{"compound": "Nb₂S₅", "space_group": "Pmmn", "system": "under an applied pressure of 4 GPa", "method": "SCAN", "remark": "doubtful: it includes the strain energy of another functional's geometry", "enthalpy relative to the I4/mmm structure [meV/atom]": -371.8}
{"compound": "Al2Cu", "space_group": "I4/mcm", "system": "at 9 GPa", "method": "revTPSS", "remark": "doubtful: it includes the strain energy of another functional's geometry", "enthalpy relative to the I4/mmm structure [meV/atom]": -53.65}
{"compound": "V2S5", "space_group": "Pbam", "system": "at 1.5 GPa", "method": "PET-OMat-S (machine-learned potential)", "enthalpy relative to the I4/mmm structure [meV/atom]": -140.9}